HfZr8 (I4/mmm) by r²SCAN -> reflectance at 450 nm 51 %, reflectance at 550 nm 53 %, reflectance at 633 nm 58 %, reflectance at 650 nm 59 %
ZrPd4Zn5 (P4/mmm) by r²SCAN -> heat of formation -0.52 eV atom⁻¹